Task: estimate the optB88-vdW//r²SCAN+rVV10 result for tetrakis(dimethylamido)hafnium adsorbed on a full inhibitor layer of acetic acid (bound by AcOH + OH* → C2H3O2* + H2O; 6.7 per nm²) on amorphous HfO2 with 6.7 OH/nm² (1.19 nm² surface unit cell) (remark: not checked against measurements; one patch of a glass that a learned potential made).
Answer: molecular ΔE_ads (negative for binding) -1.19 eV